O-vacancy defect in low-density a-InGaZnO4 (5.53 g cm⁻³), 168-atom supercell, sample 3 by r2SCAN (remark: a learned potential made the glass; not checked against measurements; corrected for the glass's own relaxation) -> migration energy for long-range transport measured from the global-minimum site, charge state +2 1.19 eV